Simulation summary

bare zinc-blende ZnS(110), S atom (bonded to H and C, and to Zn of the surface) of intact adsorbed EtSH, surface coverage 0.82 nm⁻²
functional: HSE06 ΔSCF on r2SCAN+rVV10 geometries
remark: not checked against measurements
S 2p3/2 core-level shift (CLS) referenced to S bonded to H and C in gas-phase C2H5SH: -0.02 eV

the reaction SiH2I2* → SiHI2* + H* on Si-terminated C54-TiSi2(111) precovered with 3.7 N(CH3)2 per nm², 1.36 nm² cell
functional: harmonic transition-state theory on optB88-vdW//rev-vdW-DF2
remark: the same calculation in rev-vdW-DF2 missed its lab check on clean surfaces' barriers; the layer rearranges into a higher form than its reference, and a lower one may exist
log10 of the backward rate constant in site⁻¹ s⁻¹ at 300 °C and unit coverages: 1.9